Computed values

Within r2SCAN+rVV10, the (212) face of tetragonal Al₂GaZn [P4/mmm] is found to have a γ_surf of 0.92 J m-2.
Within DFT-r2SCAN, the (601) face of monoclinic Ba₂O₁₆Te₇ [C2] (remark: perhaps lowered by a distortion) is found to have a γ_surf of 0.41 J m-2.
Within r2SCAN+rVV10, the (011) face of monoclinic Ag₂HgO₂ [P2₁/c] is found to have a γ_surf of 0.72 J m-2.
Within r2SCAN+U, the (110) face of orthorhombic F₆MgMnNi [Pmn2₁] is found to have a γ_surf of 0.75 J m-2.
Within DFT-r2SCAN, the (101̄) face of monoclinic NiP₄Pt [P2₁/c] (spin-restricted) is found to have a γ_surf of 1.53 J m-2.
Within DFT-r2SCAN, the (101) face of tetragonal AuGa₈Mg₂ [P4/mmm] is found to have a γ_surf of 0.60 J m-2.
Within DFT-PBEsol, the (101) face of tetragonal OTaV₇ [I4̄m2] is found to have a γ_surf of 2.54 J m-2.
Within r2SCAN+rVV10, the (201) face of monoclinic PdSe₃Si [C2/m] is found to have a γ_surf of 0.19 J m-2.
Within DFT-r2SCAN, the (110) face of cubic Bi₁₂O₂₀Sn [I23] is found to have a γ_surf of 0.57 J m-2.
Within r2SCAN+rVV10, the (311) face of orthorhombic BiNd₂O₂ [Cmce] is found to have a γ_surf of 1.03 J m-2.
The (110) surface of ScSbO4 [I41md] was studied in DFT-r2SCAN, where its γ_surf equals 1.30 J m-2.
The (101̄2) face of hexagonal BaS₃Zr [P6₃/mmc] was studied in r2SCAN+U (remark: perhaps lowered by a distortion), where its γ_surf equals 0.61 J m-2.
The (201̄) face of triclinic O₁₂Sc₄Zr₃ [P1̄] was studied in DFT-r2SCAN, where its γ_surf equals 1.20 J m-2.
The (101̄1) face of hexagonal C₂NNbTi₂ [P6₃/mmc] was studied in DFT-PBEsol, where its γ_surf equals 2.69 J m-2.
The (211) face of cubic OY₃Zr [Pm3̄m] was studied in DFT-r2SCAN, where its γ_surf equals 1.30 J m-2.
The (112̄0) face of rhombohedral Rb₆Sn₆Tl₆Zn [R3̄] was studied in DFT-r2SCAN, where its γ_surf equals 0.19 J m-2.
The (111̄) face of monoclinic BCdNaS₃ [Cc] was studied in DFT-r2SCAN, where its γ_surf equals 0.44 J m-2.
The (210) face of cubic LaLiMg₂ [F4̄3m] was studied in DFT-r2SCAN, where its γ_surf equals 0.89 J m-2.
The (001) face of orthorhombic NiPd₂Ti [Cmcm] (spin-restricted) was studied in DFT-r2SCAN, where its γ_surf equals 1.88 J m-2.
Within r2SCAN+rVV10, the (100) face of monoclinic Cd₂P₃SbSn₂ [C2] is found to have a γ_surf of 0.71 J m-2.
Within DFT-r2SCAN, the (100) face of orthorhombic GeO₄Sn [Cmmm] is found to have a γ_surf of 1.35 J m-2.
The (10-13) surface of Tl2SrSb4Si4O20 [P-31m] was studied in r2SCAN+rVV10, where its γ_surf equals 1.30 J m-2.
Within r2SCAN+rVV10, the (010) face of monoclinic S₄Sn₂TeTl₂ [C2/c] is found to have a γ_surf of 0.35 J m-2.
The (100) face of tetragonal CoNiSi₄ [P4/mmm] (spin-restricted) was studied in DFT-r2SCAN, where its γ_surf equals 1.75 J m-2.